First-principles data

* silicon at the Σ19 (331)[1-10] symmetric tilt grain boundary in fcc copper, substituting for Cu, 3.59 solute atoms per nm²: PBEsol + Landauer transport (remark: the same calculation in r2SCAN missed its lab check on pure metals' clean boundaries; may not be converged) specific resistance added to the clean boundary's 0.094 fΩ m², specific resistance 0.346 fΩ m², mean electron reflection probability 28.6 %, Landauer conductance per area 0.8267 ×10¹⁵ S/m²
* N at the Σ3 (112) coherent twin (symmetric tilt about [1-10]) in bcc W, interstitial, 2.71 solute atoms per nm²: PBEsol+SOC + Landauer transport (remark: the same calculation in r2SCAN missed its lab check on pure metals' clean boundaries; may not be converged) specific resistance added to the clean boundary's 0.13 fΩ m², specific resistance 1.32 fΩ m², mean electron reflection probability 50.8 %, Landauer conductance per area 0.3839 ×10¹⁵ S/m²
* Sc at the Σ7 (321)[-111] symmetric tilt grain boundary in bcc Mo, substituting for Mo, 5.38 solute atoms per nm²: LAK + Landauer transport (remark: the same calculation in r2SCAN missed its lab check on pure metals' clean boundaries; the solute changed the boundary's structure; may not be converged) specific resistance added to the clean boundary's 0.178 fΩ m², specific resistance 0.980 fΩ m², mean electron reflection probability 52.9 %, Landauer conductance per area 0.5399 ×10¹⁵ S/m²
* P at the (114)[1-10] Σ9 STGB of fcc Ir, substituting for Ir, 0.8 solute atoms per nm²: PBEsol+SOC + Landauer transport (remark: the same calculation in r2SCAN missed its lab check on pure metals' clean boundaries; a lower structure may exist; may not be converged) specific resistance added to the clean boundary's 0.012 fΩ m², specific resistance 0.597 fΩ m², mean electron reflection probability 53.7 %, Landauer conductance per area 0.9001 ×10¹⁵ S/m²